According to rVV10, tetragonal Ge2HfSi in P-4m2, #115 has an average DOS within approximately ±0.2 eV of the Fermi level of 0.449 states/eV per atom and an average Fermi velocity of 3.072 10⁵ m/s. According to PBE, orthorhombic CoFeNiPt in Pmmm, #47 (+1% biaxial strain in the (001) plane) has an average DOS within approximately ±0.2 eV of the Fermi level of 0.734 states/eV per atom, an average Fermi velocity of 3.598 10⁵ m/s, a DOS spin polarization near E_F of -52.83 %, a largest on-site spin moment of 2.915 Bohr magnetons, an E_strain of 2.241 meV atom⁻¹ and an average of the two in-plane principal stresses (tension taken as positive) of 2.981 GPa.